| compound | space group | case | theory | remark | result |
|---|---|---|---|---|---|
| barium indium telluride (Ba2In2Te3) | No. 166 | - | r2SCAN+rVV10 | - | bulk modulus 30 GPa |
| Y3BiO6 | Ia-3 | - | DFT-PBEsol | - | volume 15.2 Å³/atom |
| BaSc2O | P-4m2 | - | DFT (r2SCAN) | - | density 3.42 g/cm³; energy above competing phases 89 meV/atom; cohesive energy 4.75 eV/atom; states at Fermi level 0.55 per eV per atom |
| lutetium bismuth antimonide (Lu4BiSb3) | No. 221 | - | DFT (r2SCAN) | - | formation energy -1.13 eV/atom |
| intermetallic LiRhZnSn | No. 216 | - | r2SCAN+rVV10 | - | net magnetic moment 0.00 μB/atom |
| dysprosium oxide (Dy2O3) | No. 62 | - | DD-r2SCANH | 4f levels left out | excess of the least direct gap over the band gap by DD-r2SCANH 0.00 eV |
| intermetallic FeAl | No. 74 | (112) surface plane | DFT (r2SCAN) | - | surface energy 1.82 J/m2 |
| calcium beryllium oxide (Ca12Be17O29) | No. 216 | - | hybrid DFT (HSE06) | - | calculated band gap 3.39 eV |
| Sn4GaMg2Cu9Te16 | No. 111 | - | r2SCAN+rVV10 | - | density 5.78 g/cm³; energy above competing phases 37 meV/atom; cohesive energy 3.31 eV/atom; states at Fermi level 0.24 per eV per atom |
| BaSi4O9 | No. 40 | - | a search for surface states (r2SCAN) | - | calculated reach of filled surface states into the gap 0.34 eV |
| Cd2HgSe2S | No. 36 | - | hybrid DFT (HSE06) | - | calculated least direct gap 1.20 eV |
| Ta2Sb3Se2S2 | P-1 | - | r2SCAN+D4 | - | largest atomic moment 0.29 μB; magnetisation 0.00 T; size of the spin polarisation at Fermi level 0.00 %; lead of parallel spins over the best other order -21 meV per magnetic atom |
| intermetallic Y2NiSn6 | No. 65 | (010) surface plane, without spin polarization | DFT (r2SCAN) | - | surface energy 0.87 J/m2 |
| spinel Fe2ZnO4 | - | - | r2SCAN+U | - | free energy of adsorbed OH 0.96 eV; overpotential of oxygen evolution 1.08 V; free energy of the step from OH to O 2.31 eV |
| Al2Cs3H3F6 | No. 176 | - | PBEsol's bands and phonons, by Fröhlich's formula | - | Fröhlich coupling α of the more strongly coupled carrier 26.5 |
| zirconium thallium carbide (Zr2Tl2C) | No. 164 | - | DFT (r2SCAN) | - | formation energy -0.51 eV/atom |
| Ca4PdO5 | I4/m | - | r2SCAN+rVV10 | - | largest atomic moment 1.12 μB; magnetisation 0.00 T; lead of parallel spins over the best other order -150 meV per magnetic atom |
| uranium cobalt boride (UCo3B2) | No. 191 | - | DFT (r2SCAN) | - | density 11.35 g/cm³; energy above competing phases -46 meV/atom; cohesive energy 5.69 eV/atom; states at Fermi level 0.40 per eV per atom |
| GaTi4C3Te | No. 160 | - | DFT (r2SCAN) | - | shear modulus 94 GPa; Young's modulus 234 GPa |
| magnesium zirconium titanium nitride (MgZr2TiN4) | No. 166 | (01-18) surface plane | DFT (r2SCAN) | - | surface energy 1.38 J/m2 |
| La2PbSb2Te3 | No. 63 | - | r2SCAN+rVV10 | - | density 7.32 g/cm³; energy above competing phases 35 meV/atom; cohesive energy 4.29 eV/atom; states at Fermi level 0.22 per eV per atom |
| Ba35GeO36 | No. 156 | - | DFT (r2SCAN) | - | net magnetic moment 0.00 μB/atom |
| CuMg4Zn4Be6AlTe16 | I-4 | Li on Be's site | the study of a defect (r2SCAN, along one configuration coordinate) | - | room-temperature width of the acceptor's emission band 0.19 eV |
| CdNa2SiSe4 | No. 82 | - | HSE06+D3 | - | formation energy -0.88 eV/atom |